GGA-PBEsol predicts that gold incorporated on the iridium sublattice (Au_Ir) (next to 2 Ir, 2 Ni and 6 Si) in Ir2PtNiSi4 [#6] (sublattice concentration 1/8) has a ΔE_sub of 1.71 eV.

GGA-PBE gives Al substituting for Pb in La5Pb3 [P63/mcm] (1 in 12) a ΔE_sub of 1.05 eV.

PET-OMat-S (machine-learned potential) gives iron incorporated on the copper sublattice (Fe_Cu) in TiCuAl4 [#65] (sublattice concentration 1/4) a ΔE_sub of -0.80 eV.

SevenNet-0 (machine-learned potential) predicts that antimony incorporated on the sulfur sublattice (Sb_S) (next to 3 Re) in SnReS4 [#187] (sublattice concentration 1/16) (remark: doubtful: it includes the strain energy of another functional's geometry) has a ΔE_sub of 0.39 eV.

LDA predicts that Se substituting for P in MoP [P3m1] (1 in 18) (remark: doubtful: it includes the strain energy of another functional's geometry) has a ΔE_sub of 1.54 eV.

PBE+D3(BJ) gives sulfur incorporated on the selenium sublattice (S_Se) (site 2 of 3) in BiSb3Se3Te3 [#8] (sublattice concentration 1/9) a ΔE_sub of -0.04 eV.

WC predicts that selenium incorporated on the nitrogen sublattice (Se_N) (site 3 of 4) in GeSi2N4 [#11] (sublattice concentration 1/16) (remark: doubtful: it includes the strain energy of another functional's geometry) has a ΔE_sub of 4.63 eV.

LDA predicts that germanium incorporated on the tin sublattice (Ge_Sn) in K2Sn2O3 [#199] (sublattice concentration 1/8) (remark: doubtful: it includes the strain energy of another functional's geometry) has a ΔE_sub of -0.08 eV.

r²SCAN+rVV10 gives aluminum incorporated on the cobalt sublattice (Al_Co) in PdCoO2 delafossite (sublattice concentration 1/7) a ΔE_sub of -4.63 eV.

PET-OMAD-S (machine-learned potential) predicts that Sc substituting for Ti in TiMoAl6 [P4/mmm] (under -1.2% of biaxial strain in the (001) plane, 1 in 4) has a ΔE_sub of 0.34 eV.

GGA-PBE gives phosphorus incorporated on the carbon sublattice (P_C) in silicon carbide [#119] ((001)-oriented, in-plane biaxial strain of +1%, 1 of 16 sites doped) a ΔE_sub of 1.94 eV.

PET-OMat-S (machine-learned potential) predicts that Ti substituting for Ta (site 1 of 2) in TaSiC2 [P3m1] (under +1.5% of biaxial strain in the (0001) plane (on the ordered crystal's own axes), 1 in 8) has a ΔE_sub of -0.70 eV.

GGA-PBE gives mercury incorporated on the indium sublattice (Hg_In) (site 1 of 2) in In3Ga2AlP6 [#1] (sublattice concentration 1/9) (remark: doubtful: it includes the strain energy of another functional's geometry) a ΔE_sub of 1.54 eV.

SevenNet-l3i5 (machine-learned potential) gives sulfur incorporated on the nitrogen sublattice (S_N) (site 1 of 3) in Zr6CN3 [#146] (sublattice concentration 1/9) a ΔE_sub of 0.57 eV.

GGA-PBE gives barium incorporated on the potassium sublattice (Ba_K) (6-fold site) in K3GaO3 [#12] (sublattice concentration 1/12) (remark: doubtful: it includes the strain energy of another functional's geometry) a ΔE_sub of -0.08 eV.

PBE+D3(BJ) gives titanium incorporated on the hafnium sublattice (Ti_Hf) (site 2 of 2) in Hf2ZrSe3Te3 [#156] (sublattice concentration 1/8) a ΔE_sub of 0.57 eV.

LDA gives Sn substituting for P (site 1 of 2) in Ga2AlN2P [Cm] (1 in 6) (remark: doubtful: it includes the strain energy of another functional's geometry) a ΔE_sub of 3.39 eV.

r²SCAN predicts that cadmium incorporated on the gold sublattice (Cd_Au) (2-fold site) in Au2P3 [#12] (sublattice concentration 1/12) has a ΔE_sub of 0.63 eV.

PET-OMat-S (machine-learned potential) gives indium incorporated on the tin sublattice (In_Sn) (site 1 of 2) in BeCdSn2P4 [#82] (sublattice concentration 1/8) a ΔE_sub of 0.21 eV.

r²SCAN gives Nb substituting for W in WO3 [Im-3] (1 in 8) (remark: doubtful: it includes the strain energy of another functional's geometry) a ΔE_sub of -0.11 eV.

TPSS gives B substituting for Si (next to 1 C) in CSi3 [P3m1] (1 in 27) (remark: doubtful: it includes the strain energy of another functional's geometry) a ΔE_sub of -1.06 eV.

PET-MAD-S 1.6 (machine-learned potential) predicts that sulfur incorporated on the nitrogen sublattice (S_N) in In2NP [#160] (sublattice concentration 1/7) has a ΔE_sub of -2.09 eV.

LDA gives gallium incorporated on the silicon sublattice (Ga_Si) in PbSiGe2 [#115] (sublattice concentration 1/8) (remark: doubtful: it includes the strain energy of another functional's geometry) a ΔE_sub of -0.33 eV.

GGA-PBE predicts that silicon incorporated on the carbon sublattice (Si_C) in Mo3Al2C [#213] (sublattice concentration 1/4) (remark: doubtful: it includes the strain energy of another functional's geometry) has a ΔE_sub of 1.17 eV.